Computed values

1. Ti₂Se in P6₃/mmc: DFT-LDA average DOS within approximately ±0.2 eV of the Fermi level 0.574 states/eV per atom
2. Zr6PtSb2 in P-62m: MS-B86bl average DOS within approximately ±0.2 eV of the Fermi level 0.660 states/eV per atom
3. VFeCoIn in F4̄3m: TASK (remark: not the ground state; doubtful) average DOS within approximately ±0.2 eV of the Fermi level 0.881 states/eV per atom, average Fermi velocity 2.564 10⁵ m/s, spin polarization near EF -40.31 %, maximum site-projected spin moment 2.708 μB
4. LaPdCo₄ in Cmmm: GGA-PBEsol average DOS within approximately ±0.2 eV of the Fermi level 1.241 states/eV per atom, spin polarization near EF -70.63 %, maximum site-projected spin moment 1.569 μB
5. LaAuGa2 in R-3m: DFT-LDA average DOS within approximately ±0.2 eV of the Fermi level 0.489 states/eV per atom, average Fermi velocity 5.449 10⁵ m/s
6. Sc₄Zr₂In₂ON in I4/mmm: GGA-PBEsol average DOS within approximately ±0.2 eV of the Fermi level 0.663 states/eV per atom
7. CaAuAg in Imma, on the lattice of CaRhAg: r2SCAN+rVV10 average DOS within approximately ±0.2 eV of the Fermi level 0.532 states/eV per atom
8. TaNb₄CN₄ in P3m1: r²SCAN average DOS within approximately ±0.2 eV of the Fermi level 0.287 states/eV per atom
9. In₄Bi in P3̄m1, [11̄00] axis strained by +1.6%, remaining dimensions unchanged: GGA-PBEsol average DOS within approximately ±0.2 eV of the Fermi level 0.432 states/eV per atom, elastic strain energy 1.262 meV/atom, σ (uniaxial, tension positive) 0.946 GPa
10. LaPdSi in P6̄m2, ε_[11̄00] = +2.4%, uniaxial: r²SCAN average DOS within approximately ±0.2 eV of the Fermi level 0.718 states/eV per atom, average Fermi velocity 3.956 10⁵ m/s, elastic strain energy 3.420 meV/atom, σ (uniaxial, tension positive) 1.915 GPa
11. Heusler HfCu₂Al in Fm3̄m: HSE average DOS within approximately ±0.2 eV of the Fermi level 0.244 states/eV per atom, average Fermi velocity 9.415 10⁵ m/s
12. HfTiMo2 in P4/mmm: WC average DOS within approximately ±0.2 eV of the Fermi level 1.639 states/eV per atom, average Fermi velocity 3.824 10⁵ m/s
13. Ga₃NPSb in P3m1, at a pressure of 2 GPa: HSEsol average DOS within approximately ±0.2 eV of the Fermi level 0.077 states/eV per atom
14. AuCuIn₄ in P4/mmm: r²SCAN average DOS within approximately ±0.2 eV of the Fermi level 0.326 states/eV per atom
15. TiNbMoCu in F-43m, +1% biaxial strain in the (001) plane: GGA-PBEsol average DOS within approximately ±0.2 eV of the Fermi level 0.993 states/eV per atom, average Fermi velocity 3.351 10⁵ m/s, elastic strain energy 1.367 meV/atom, mean in-plane stress σ∥ (positive = tensile) 1.592 GPa
16. Nb₄Mo in I4/m, under biaxial strain of +1% in the (001) plane, other dimensions fixed: HSEsol average DOS within approximately ±0.2 eV of the Fermi level 0.926 states/eV per atom
17. PtPd in Pmmn: HSEsol average DOS within approximately ±0.2 eV of the Fermi level 1.132 states/eV per atom, average Fermi velocity 4.661 10⁵ m/s
18. Zr₄Ag in I4/mmm: BLYP average DOS within approximately ±0.2 eV of the Fermi level 1.020 states/eV per atom
19. MoWGe₂Si₂ in Cmmm: LAK average DOS within approximately ±0.2 eV of the Fermi level 0.079 states/eV per atom
20. VIrCo in P6₃/mmc, biaxial ε∥ = +0.75%, (0001) plane: SG4 average DOS within approximately ±0.2 eV of the Fermi level 0.709 states/eV per atom, elastic strain energy 2.733 meV/atom, mean in-plane stress σ∥ (positive = tensile) 4.893 GPa
21. tetragonal FeSi₂, under biaxial strain of -2.4% in the (001) plane, other dimensions fixed: HSE average DOS within approximately ±0.2 eV of the Fermi level 0.279 states/eV per atom, average Fermi velocity 3.264 10⁵ m/s, elastic strain energy 23.15 meV/atom, mean in-plane stress σ∥ (positive = tensile) -13.70 GPa
22. AgCuAl₆ in Cmmm: TASK average DOS within approximately ±0.2 eV of the Fermi level 0.266 states/eV per atom
23. ScLa2 in C2/c: GGA-PBEsol average DOS within approximately ±0.2 eV of the Fermi level 1.823 states/eV per atom, orientationally averaged unscreened plasma frequency 3.322 eV, ρ0λ averaged over transport directions 12.25 10⁻¹⁶ Ω m²
24. 2H-NbS₂ in P6₃/mmc, ε_[112̄0] = +2%, uniaxial: DFT-LDA average DOS within approximately ±0.2 eV of the Fermi level 0.932 states/eV per atom, elastic strain energy 3.832 meV/atom, σ (uniaxial, tension positive) 3.357 GPa